Calculated properties

We ran PBEsol on titanium boride (Ti₃B₄) [Immm] and found that its density of states within about 0.2 eV of the Fermi level is 0.351 states/eV per atom. When a (110)-oriented surface of Ti₂CoZn intermetallic [P4/mmm] (t_film = 4.2 Å) is calculated with r²SCAN+rVV10, the density of states within about 0.2 eV of the Fermi level is 1.145 states/eV per atom. We ran TASK on CaMgSc₂Zn₄ intermetallic [R3̄m] and found that its density of states within about 0.2 eV of the Fermi level is 0.436 states/eV per atom. We ran LDA on strontium copper arsenide (SrCuAs) [P6̄m2] and found that its density of states within about 0.2 eV of the Fermi level is 0.239 states/eV per atom and its mean Fermi velocity is 3.445 10⁵ m/s. When In2Sb2Se3Te3 [P1] is calculated with LDA, the density of states within about 0.2 eV of the Fermi level is 0.280 states/eV per atom. We ran HSE06 on Au₄Ag₃In₂ intermetallic [C2/m] and found that its density of states within about 0.2 eV of the Fermi level is 0.246 states/eV per atom. When a (112̄0)-oriented surface of SrIrCuZn intermetallic [R3m] (t_film = 8.6 Å) is calculated with r2SCAN, the density of states within about 0.2 eV of the Fermi level is 0.460 states/eV per atom. When a sheet of MnGa2S4 [R3m] (1 layer) is calculated with rev-vdW-DF2, the density of states within about 0.2 eV of the Fermi level is 0.326 states/eV per atom, the spin polarisation near the Fermi level is 1.82 % and the largest spin moment on one atom is 3.769 μB. We ran r2SCAN on a (100)-oriented surface of YPd₂Sn₂ intermetallic [P4/nmm] (t_film = 6.6 Å) and found that its density of states within about 0.2 eV of the Fermi level is 0.593 states/eV per atom. We ran r2SCAN on the (010) surface of Zr2FeSi2 [C2/m] (5.8 Å film) and found that its density of states within about 0.2 eV of the Fermi level is 0.593 states/eV per atom, its spin polarisation near the Fermi level is -20.71 % and its largest spin moment on one atom is 2.629 μB. When a (100) film of YZnGa₃ intermetallic (thickness ≈ 8 Å, In substituted for the outermost Ga) is calculated with PBEsol, the density of states within about 0.2 eV of the Fermi level is 0.392 states/eV per atom. When a (110)-oriented surface of Pt₅Ag intermetallic [P4/mmm] (t_film = 7.8 Å) is calculated with PBEsol (remark: doubtful), the density of states within about 0.2 eV of the Fermi level is 1.487 states/eV per atom. We ran HSE06 on the (10-10) surface of TaRuCo [P63/mmc] (3.6 Å film) and found that its density of states within about 0.2 eV of the Fermi level is 0.604 states/eV per atom. We ran HSE12s on LaHfAu₂Ga₂ intermetallic [P6̄m2] and found that its density of states within about 0.2 eV of the Fermi level is 0.626 states/eV per atom. We ran MS0 on a (112̄0)-oriented surface of lanthanum bismuth telluride (La₃Bi₂Te) [P3̄m1] (t_film = 9.2 Å) and found that its density of states within about 0.2 eV of the Fermi level is 0.469 states/eV per atom. When a (101̄0)-oriented surface of CoPt₂ intermetallic [P6̄2m] (t_film = 6.3 Å) is calculated with HSE06, the density of states within about 0.2 eV of the Fermi level is 0.391 states/eV per atom, the spin polarisation near the Fermi level is -38.00 % and the largest spin moment on one atom is 2.498 μB. We ran HSEsol on a (101)-oriented surface of IrIn₂ intermetallic [I4/mcm] (t_film = 12.8 Å) and found that its density of states within about 0.2 eV of the Fermi level is 0.381 states/eV per atom. When the (10-10) surface of Y2Fe3Si [P63/mmc] (4.4 Å film) is calculated with PBEsol, the density of states within about 0.2 eV of the Fermi level is 0.767 states/eV per atom and the spin polarisation near the Fermi level is -33.82 %. When a (110)-oriented surface of HfTiAuCu intermetallic [P4mm] (t_film = 4.6 Å) is calculated with r2SCAN (remark: doubtful), the density of states within about 0.2 eV of the Fermi level is 0.987 states/eV per atom. When a (100)-oriented surface of Au₂SnBi intermetallic [Pmmn] (t_film = 11.0 Å) is calculated with HISS+SOC (remark: doubtful), the density of states within about 0.2 eV of the Fermi level is 0.335 states/eV per atom. We ran HSE06 on a (010)-oriented surface of Ir₅RhAl₆ intermetallic [Cmmm] (t_film = 6.3 Å) (remark: doubtful) and found that its density of states within about 0.2 eV of the Fermi level is 0.310 states/eV per atom. We ran PBEsol on Cr [Im-3m] and found that its density of states within about 0.2 eV of the Fermi level is 0.686 states/eV per atom and its mean Fermi velocity is 5.380 10⁵ m/s. We ran rev-vdW-DF2 on a (110)-oriented surface of palladium telluride (Pd₃Te) [I4̄] (t_film = 14.4 Å) and found that its density of states within about 0.2 eV of the Fermi level is 0.450 states/eV per atom. We ran GAM on a (101̄1)-oriented surface of CaMg₆Zn₆ intermetallic [P6/mmm] (t_film = 12.6 Å) (remark: doubtful) and found that its density of states within about 0.2 eV of the Fermi level is 0.370 states/eV per atom.